Q: What does HSE06 give for Nb on Zr's site in ZrO2 (Pca21)?
A: The closest niobium–oxygen distance, charge state +1 is 1.88 angstrom, the displacement of Nb from the lattice site in charge state +1 is 0.02 angstrom, the closest niobium–oxygen distance, charge state 0 is 2.04 angstrom, the displacement of Nb from the lattice site in charge state 0 is 0.03 angstrom, the closest niobium–oxygen distance, charge state -1 is 2.14 angstrom and the displacement of Nb from the lattice site in charge state -1 is 0.05 angstrom.

Task: estimate the HSE06 result for Nb on the In site (NbIn) in ZnInGaO4 (R3m, no. 160).
Answer: closest niobium–oxygen distance, charge state +2 1.96 angstrom, displacement of Nb from the lattice site in charge state +2 0.10 angstrom, closest niobium–oxygen distance, charge state +1 2.05 angstrom and displacement of Nb from the lattice site in charge state +1 0.05 angstrom

Q: What does r2SCAN+rVV10 give for Nb on the Sn site (NbSn) in tetragonal SnO?
A: The closest niobium–oxygen distance, charge state +2 is 1.97 angstrom and the displacement of Nb from the lattice site in charge state +2 is 0.28 angstrom.

Q: What does DD-RSH-CAM give for Nb on the Si site (NbSi) in alpha-quartz SiO2 (P3221, no. 154)?
A: The closest niobium–oxygen distance, charge state -3 is 1.89 angstrom and the displacement of Nb from the lattice site in charge state -3 is 0.78 angstrom.